HSE06-D3(BJ)//r2SCAN+rVV10 predicts that the reaction Ru(chd)(CO)2* + H2 → Ru(chd)(CO)2(H2) (which leaves the surface) on a-HfO₂ (6.7 OH nm⁻²) bearing Ru(chd)(CO)₂* from Ru(chd)(CO)₃ → Ru(chd)(CO)₂* + CO (simulation cell cross-section 1.19 nm²) (remark: not checked against measurements; one patch of a glass that a learned potential made) has an activation barrier (from the adsorbed state) of 0.51 eV, a transition-state energy (relative to the separated reactants) of 0.39 eV, a reaction energy (from the separated reactants to the adsorbed products) of -0.16 eV, a reaction energy (from the separated reactants to the separated products) of 0.94 eV and a desorption energy of the gaseous product of 1.11 eV.

optB88-vdW//r2SCAN+rVV10 gives the reaction Ru(PhEt)(Et-chd·H)* + H2 → RuH(PhEt)* + Et-chd·H2 on hydroxylated monoclinic ZrO2(-111), with 4.5 bridging OH per nm², carrying the product of O-H* + Ru(PhEt)(Et-chd) → O-Ru(PhEt)(Et-chd·H)* (simulation cell cross-section 1.33 nm²) (remark: not checked against measurements; a lower path may exist; its electronic state is in doubt; the saddle may be that of another motion) an activation barrier (from the adsorbed state) of 1.44 eV and a transition-state energy (relative to the separated reactants) of 1.21 eV.

RPBE//r2SCAN+rVV10 predicts that the reaction Ru(acac)2(CO)2 → C12H13O6Ru* + H* (by C-H scission, with the H going to the surface's N; Ru(acac)2(CO)2 = bis(acetylacetonato)dicarbonylruthenium) on clean TiN (100) facet (simulation cell cross-section 1.78 nm²) (remark: r2SCAN+rVV10 missed its lab check on barriers; the adsorbed molecule has a nearly broken bond) has an activation barrier (from the adsorbed state) of 1.79 eV.

r2SCAN+rVV10 gives the reaction RuH(PhEt)* + H2 → RuH(H2)* + PhEt on Si(100)-(2×1), with one H on each dimer atom, carrying the product of Ru(PhEt)(Et-chd) → Ru(PhEt)* + Et-chd (simulation cell cross-section 1.18 nm²) (remark: not checked against measurements; a lower path may exist; the precursor's own reaction is doubtful; the products lie above the transition state) an activation barrier (from the adsorbed state) of 1.28 eV and a transition-state energy (relative to the separated reactants) of 1.20 eV.

r2SCAN+rVV10 predicts that the reaction O-H* + RuO4 → O-RuO3(OH)* on Si₀.₅Ge₀.₅(100) carrying OH on the Si and H on the Ge of each dimer, alternately on either side of the row (simulation cell cross-section 1.22 nm²) (remark: this method missed its lab check on barriers; a lower path may exist; a lower, reacted state exists; an electron probably moves on adsorption; one random arrangement of the alloy) has an activation barrier (from the adsorbed state) of 0.48 eV.

rev-vdW-DF2//r2SCAN+rVV10 gives the reaction MoCl5 → MoCl4* + Cl* at a full inhibitor layer of pyridine (bound by pyridine → C5H4N* + ½ H2; 5.2 per nm²) on distorted bare cubic TaN(100) surface (simulation cell cross-section 1.54 nm²) (remark: not checked against measurements; from a constrained structure, not a true saddle; its electronic state is in doubt; the adsorbed precursor is ionized, so this holds only at about one per cell; the ideal slab's distortion is peculiar to this cell; the reference layer relaxed to a lower form) an activation barrier (from the adsorbed state) of 1.19 eV.

optB88-vdW//r2SCAN+rVV10 gives the reaction Si(nPr)(OMe)3 → Si(nPr)(OMe)2* + OMe* (Si(nPr)(OMe)3 = trimethoxy(propyl)silane) on wurtzite-structure (B4) CoO(0001) with 5.7 bridging OH per nm², standing in for the native oxide of cobalt (simulation cell cross-section 1.40 nm²) (remark: r2SCAN+rVV10 missed its lab check on barriers; a higher saddle may lie on the way; a lower path may exist; includes a rearrangement of the surface; this method nearly closes the oxide's gap) an activation barrier (from the adsorbed state) of 0.69 eV.

RPBE//r2SCAN+rVV10 gives the reaction C11H19O2* + H2 → Hthd + H* at a full inhibitor layer of 2,2,6,6-tetramethyl-3,5-heptanedione (enol) (bound by Hthd → C11H19O2* + ½ H2; 1.3 per nm²) on bare Mo(110) (1.54 nm² cell) (remark: r2SCAN+rVV10 missed its lab check on layers' densities and losses; a bond of the adsorbed molecule is much longer than in the gas; a higher saddle may lie on the way) an activation barrier (from the adsorbed state) of 1.12 eV.